{"formula": "Pt6RhMn", "sg": "No. 123", "xc": "r2SCAN", "shear modulus [GPa]": 83.8, "Young's modulus [GPa]": 226, "Poisson ratio": 0.35, "density [g/cm³]": 18.4, "hydrostatic bulk modulus [GPa]": 244, "universal anisotropy index": 0.24}
{"formula": "CuLaCaS3", "sg": "No. 62", "xc": "r2SCAN", "gap slope with pressure [meV/GPa]": -21.4, "calculated gap slope with log volume [eV]": 1.49, "calculated least direct gap slope with log volume [eV]": 1.43, "hydrostatic bulk modulus [GPa]": 69.6}
{"formula": "PmBN2", "sg": "No. 167", "xc": "r2SCAN", "electron density of states mass [m_e]": 1.1, "effective density of conduction states at 300 K [per cm³]": 3e+19, "distance to the next conduction band [eV]": 0.00, "hole mass [m_e]": 1.4, "hole density of states mass [m_e]": 3.6, "effective density of valence states at 300 K [per cm³]": 1.7e+20}
{"formula": "Cu2Ir3Sr", "sg": "No. 191", "xc": "r2SCAN", "reflectance (450 nm) [%]": 63, "reflectance (550 nm) [%]": 64, "reflectance (633 nm) [%]": 67, "reflectance (650 nm) [%]": 68}